OH⁻-induced Si–Si cleavage of SiH₂(SiH₃)-SiH₃ in water (cluster model for Si), without additional explicit water molecules, etchant 1 mol L⁻¹, associative route / ωB97M-V/SMD//B3LYP-D4 (remark: this method missed its lab check; no saddle was found, so a constrained structure stands in for it; with so few waters the separated reactants lie too high, so the etchant seems too reactive) / electronic energy of the second transition state relative to the separated reactants (Si-Si breaks) -33.2 kJ/mol
AlH₃(N(CH₃)₃) adsorbed on Rh(111) precovered with 11.9 Al per nm², A = 1.01 nm² / rev-vdW-DF2 (remark: the search may have missed a lower arrangement of the layer) / net Bader charge on the adsorbate -0.67 e / work function change on adsorption -1.54 eV / highest harmonic wavenumber of the adsorbate 3047 cm-1
gas-phase reaction Ga(SiCl3)Cl2 → GaCl2 + SiCl3 / a collision-limit estimate on CCSD(T)//PBE0-D3(BJ) (remark: not checked against measurements) / log10 of an upper bound on the high-pressure rate constant in s⁻¹ (400 °C) -2.9
Ta(HI)(NH)I₄ adsorbed on (101̄1)-oriented ε-TaN terminated by nitrogen atoms / rev-vdW-DF2 (remark: some starts fell apart, so it may be short-lived) / net Bader charge on the adsorbate -1.16 e / work function change on adsorption (one adsorbate per 1.12 nm²) 0.09 eV / highest harmonic wavenumber of the adsorbate 2805 cm-1